Simulation summary

Formula, System, Functional, Remark, Result
amorphous SiO2 with 4.1 OH per nm², "etch step (*O)3SiF + CF2(g) → (*O)2SiF-CF2-*O (CF2 inserting into the Si-O back bond), at a site with one Si that starts bonded to F at 1.58, O at 1.60, O at 1.61 and O at 1.63 Å, whose 1.60 Å bond breaks, 1.45 nm² cell", HSE06-D3(BJ)//r²SCAN+rVV10 with a CCSD(T) cluster correction, "r2SCAN+rVV10 missed its lab check on barriers; one patch of a glass that a learned potential made; one site of one small amorphous model; the reference surface relaxed to a lower form; the surface is metastable, as it has a lower form", E_a (from the adsorbed state) 0.90 eV; E(TS) − E(separated reactants) 0.78 eV; reverse barrier 0.89 eV; overall energy barrier (largest rise from any state to a later one) 0.90 eV
β-Si3N4(0001) with 6.0 NH2 and 6.0 NH per nm², "etch step (*N)ZrF3 + HF(g) + H2O(g) → *NH + H2O(g) + ZrF4(g) (HF breaking the last Zr-N back bond, with H2O as the proton's relay; once the site has reacted with 2 HF; Zr in place of the reacting Si atom; the site also has a dative bond to *NH2), 1.50 nm² cell", RPBE//r²SCAN+rVV10, r2SCAN+rVV10 missed its lab check on barriers; a higher saddle may lie on the way, "E_a (from the adsorbed state) 1.12 eV; E(TS) − E(separated reactants) 0.45 eV; transition-state energy relative to the adsorbed products 1.52 eV; overall E_a (max. rise from any state to a later one, incl. desorption) 1.12 eV"
"Ge(100)-(2×1), with one Br on each dimer atom", "etch step (*Ge)2(*GeBr)GeBr + MeOH(g) → (*Ge)2(*GeBr)Ge(OCH3) + HBr(g) (MeOH replacing Br), 1.28 nm² cell", HSE06-D3(BJ)//r²SCAN+rVV10 with a ωB97M-V cluster correction, r2SCAN+rVV10 missed its lab check on barriers; the saddle may be that of another motion, "E_a (from the adsorbed state) 1.11 eV; E(TS) − E(separated reactants) 0.90 eV; transition-state energy relative to the adsorbed products 0.45 eV; overall E_a (max. rise from any state to a later one, incl. desorption) 1.11 eV"
F-terminated Si(111) with one F per top-layer Si atom, "etch step (*Si)2SiF2 + Br(g) → (*Si)SiBrF2 + *Si• (Br• breaking the Si-Si back bond; once the site has reacted with 1 F2), A = 1.15 nm² per surface cell", r²SCAN+rVV10, this method missed its lab check on barriers; an adsorbed atom starts beneath the surface; no saddle was found; semilocal DFT tends to lower or remove radicals' barriers; the barrier from the intact adsorbed state is unknown; the path was followed in a higher electronic state, E_TS − E_IS 0.00 eV
"hydroxylated HfO2(-111) of the monoclinic phase, with 2.3 terminal and 2.3 bridging OH groups per nm²", "reaction O-H* + AlMeCl2 → O-AlCl2* + CH4 (first ligand exchange), lateral cell size 1.31 nm²", RPBE//r²SCAN+rVV10, r2SCAN+rVV10 missed its lab check on barriers; a barrierless path may exist, activation energy E_a measured from the adsorbed state 0.81 eV; ΔE‡ relative to separated reactants -0.50 eV; transition-state energy relative to the adsorbed products 1.69 eV
"GaN(0001), with NH2 on three in four of the top Ga atoms and NH3 on the rest", "etch step *Ga + *NH2 + HF(g) + NH3(g) → *Ga-F + NH3(g) + NH3(g) (HF turning NH2 into NH3, with NH3 as the proton's relay), 1.05 nm² cell", ωB97M-V//r²SCAN+rVV10, not checked against measurements; the polar slab has an unscreened field, forward activation barrier from an intermediate state 1.25 eV; energy of the transition state relative to the isolated reactants 0.06 eV; reverse activation energy from an intermediate 0.91 eV